formula, system, theory, remark, adsorbate-induced shift in the spin moment of the FM slab [μB per molecule]
bare (111)-oriented nickel surface, "ordered monolayer of the phosphonic acid C12H11O3P (R-PO(OH)2 → RPO3H* + ½ H2, R = biphenyl-4-yl), 3.21 × 10¹⁴ molecules/cm², 1 per cell", r2SCAN+rVV10 on rev-vdW-DF2 geometries, not checked against measurements; uncertain by about 0.2 μB, 0.1